corundum (Al2O3), (Ca_{Al} + Ge_{Al}) complex, charge +2, spin 1, about C1 symmetry by r²SCAN on HSE06 geometries -> net spin magnetization summed over all Al sites -0.03 electrons, net spin magnetization summed over all Ca sites 0.03 electrons, net spin magnetization summed over all Ge sites 0.00 electrons, net spin magnetization summed over all O sites 2.00 electrons